An O atom (bonded to 2 Ga and 1 Zn; 2.62 Å from the defect) at interstitial H (charge -1; as H on metal; nearest metals Zn at 1.6 Å, Ga at 2.4 Å, Ga at 2.6 Å, Zn at 3.3 Å and Zn at 3.4 Å) in InGaZnO₄ (amorphous, quench rate = 270 K/ps) was studied in r2SCAN meta-GGA (remark: such values missed their lab check; a learned potential made the glass; usually not the lowest form at this charge; includes a lasting rearrangement of the glass), where its ¹⁷O C_Q equals 5.21 MHz and its quadrupolar asymmetry parameter η_Q equals 0.31.